First-principles data

Task: estimate the rev-vdW-DF2 result for the reaction AlCl3* → AlCl2* + Cl* on Al-terminated RuAl(100) precovered with 2.5 Me-amd per nm² (1.61 nm² cell, Me-amd: N,N'-dimethylacetamidinate) (remark: this method missed its lab check on clean surfaces' barriers; the layer rearranges into a higher form than its reference, and a lower one may exist; the barrier may be too high, as the path starts above the reactants' lowest state; the saddle has no imaginary mode on a rigid slab).
Answer: barrier height from the adsorbed reactant to the transition state 0.49 eV

Task: estimate the transition-state theory with Eckart tunneling on CCSD(T)//ωB97X-D3(BJ) result for the gas-phase silylation Sn(CH3)4 + Si2H6 → Sn(SiH3)(CH3)3 + SiH3CH3 (remark: not checked against measurements; its basis overbinds saddles with such heavy atoms, so the barrier is probably too low).
Answer: log₁₀ of the rate coefficient in cm³ molecule⁻¹ s⁻¹ at 100 °C in the high-pressure limit -55.1, log₁₀ of the rate coefficient in cm³ molecule⁻¹ s⁻¹ at 200 °C in the high-pressure limit -46.5, log₁₀ of the rate coefficient in cm³ molecule⁻¹ s⁻¹ at 300 °C in the high-pressure limit -40.9 and log₁₀ of the rate coefficient in cm³ molecule⁻¹ s⁻¹ at 400 °C in the high-pressure limit -37.0

Q: What does ωB97M-V/SMD//B3LYP-D4 give for Si–O bond cleavage in SiF3-OTi(OH)3 (titanium silicate cluster model) by OH⁻ in aqueous solution (3 added explicit waters, c(etchant) = 1 mol/L, along the associative path) (remark: this method missed its lab check; the metal has fewer neighbors than in many solids, so may react far more easily than its film; the metal may hold too few waters; forms with a further bridge, which can be much lower, were left out)?
A: The contribution of the gas-phase electronic energy to Δ‡G at T = 25 °C is 141.2 kJ mol⁻¹, the continuum solvation contribution to ΔG‡ at 25 °C is -91.8 kJ mol⁻¹, the zero-point energy contribution to the Gibbs free energy of activation at 25 °C is -0.4 kJ mol⁻¹, the finite-temperature enthalpy correction to the Gibbs free energy barrier (without ZPVE) at 25 °C is -0.7 kJ mol⁻¹ and the entropy term (-TΔS) of the free energy barrier at 25 °C is 2.8 kJ mol⁻¹.

Task: estimate the HSE06 + transition-state theory with r2SCAN prefactors result for oxygen vacancy in amorphous In–La–O (In:La = 5:1) (mean across sites) (remark: a learned potential made the glass; not checked against measurements; leaves out hops that are too fast for the theory, which lowers the mean).
Answer: log10(rate/s⁻¹) at T = 100 °C, vacancy migration by the lowest-barrier single hop, charge +2 7.3 and log10(rate/s⁻¹) at T = 250 °C, vacancy migration by the lowest-barrier single hop, charge +2 8.9